{"compound": "SiO2", "space_group": "P1, triclinic", "system": "N_O (site 1 of 8), 1 out of 16", "method": "DFT-PBE", "ΔE_sub [eV]": 5.15}
{"compound": "SnZnTe2", "space_group": "R3m, rhombohedral", "system": "Hg_Zn, 1 out of 7", "method": "PBE+D3", "ΔE_sub [eV]": 0.67}
{"compound": "GeCSi6", "space_group": "R3, rhombohedral", "system": "Ga_Ge, 1 out of 4", "method": "DFT-PBEsol", "remark": "doubtful: it includes the strain energy of another functional's geometry", "ΔE_sub [eV]": -0.11}
{"compound": "WMoTe4", "space_group": "P-6m2, hexagonal", "system": "Cl_Te (next to 3 Mo), 1 out of 16", "method": "DFT (LDA)", "remark": "doubtful: it includes the strain energy of another functional's geometry", "ΔE_sub [eV]": -0.28}
{"compound": "MoN", "space_group": "P63/mmc", "system": "S substituting for N, 1 in 16", "method": "DFT-PBEsol", "ΔE_sub [eV]": 1.97}
{"compound": "GaSe", "system": "I_Se in a sheet, 1 out of 18", "method": "PET-OMat-S (machine-learned potential)", "ΔE_sub [eV]": 0.76}
{"compound": "TaSbO5", "space_group": "Pm, monoclinic", "system": "N_O (next to 2 Sb), 1 out of 20", "method": "revPBE", "remark": "doubtful: it includes the strain energy of another functional's geometry", "ΔE_sub [eV]": 3.68}
{"compound": "Co3NiSi8", "space_group": "P-1", "system": "Al substituting for Si (next to 2 Co and 2 Ni), 1 in 24", "method": "MACE-MPA-0 (machine-learned potential)", "ΔE_sub [eV]": -0.21}
{"compound": "4H-SiC", "space_group": "P63mc, hexagonal", "system": "Ga_Si (site 2 of 2), 1 out of 16", "method": "SCAN", "remark": "doubtful: it includes the strain energy of another functional's geometry", "ΔE_sub [eV]": 2.74}
{"compound": "TiMoS4", "space_group": "P-6m2, hexagonal", "system": "Se_S (next to 3 Ti), 1 out of 16", "method": "DFT (LDA)", "remark": "doubtful: it includes the strain energy of another functional's geometry", "ΔE_sub [eV]": 0.59}
{"compound": "Zr2AlN MAX phase", "system": "Ga_Al, 1 out of 8", "method": "DFT (LDA)", "remark": "doubtful: it includes the strain energy of another functional's geometry", "ΔE_sub [eV]": -0.26}
{"compound": "C54 TiSi2", "system": "Mn_Ti, 1 out of 12", "method": "DFT-PBE", "ΔE_sub [eV]": 1.02}
{"compound": "Al2Se2ClBr", "space_group": "Pmm2", "system": "S substituting for Br, under -1.2% of biaxial strain in the (001) plane (on the ordered crystal's own axes), 1 in 4", "method": "PBE+D3(BJ)", "ΔE_sub [eV]": 1.28}
{"compound": "Na2HCl", "space_group": "R-3m, rhombohedral", "system": "S_Cl, -0.8% biaxial strain in the (0001) plane (cubic {111}), 1 in 7 substituted", "method": "DFT-PBE", "remark": "doubtful: it includes the strain energy of another functional's geometry", "ΔE_sub [eV]": 3.33}
{"compound": "fluorite-type SrCl2", "system": "Br_Cl, 1 out of 16", "method": "DFT-r2SCAN", "ΔE_sub [eV]": 0.54}
{"compound": "LuNbSe4", "space_group": "P-6m2", "system": "Ti substituting for Nb, under -1% of biaxial strain in the (0001) plane, 1 in 4", "method": "DFT-PBE", "remark": "doubtful: it includes the strain energy of another functional's geometry", "ΔE_sub [eV]": -0.34}